At the r²SCAN level, C on O's site near the interface of amorphous Al2O3 on β-Ga2O3(-201) (distance into β-Ga<sub>2</sub>O<sub>3</sub> from interface 1: 3.4 Å) (remark: one site in one model; a metastable level in HSE06; includes a wider rearrangement of the stack; an unsure charge correction; the same calculation in HSE06 missed its lab check) shows a Fermi-level position of the +3/+2 charge-state crossover above the β-Ga<sub>2</sub>O<sub>3</sub> VBM of 1.56 eV. At the r²SCAN level, an O vacancy with added 2 H near the interface of amorphous SiO2 on β-Ga2O3(-201) (1.0 Å into the β-Ga2O3 from interface 1) (remark: one site in one model; a metastable level in HSE06; includes a wider rearrangement of the stack; its depth differs with its charge; the same calculation in HSE06 missed its lab check) shows a Fermi-level position of the +1/0 charge-state crossover above the β-Ga<sub>2</sub>O<sub>3</sub> VBM of 1.96 eV.